| Crystal | Theory | Remark | Reaction energy (each species adsorbed separately) [eV] |
|---|---|---|---|
| reaction Al(N(CH3)2)(CH3)* → Al(N(CH3)2)* + CH3* on Mo(321) | optB88-vdW//rev-vdW-DF2 | this method puts whole depositions too far uphill | -0.66 |
| CCHCH2CC(a) → CCHCHCC(a) + H(a) on the Ru(0001) facet | RPBE//rev-vdW-DF2 | not checked against measurements | -0.05 |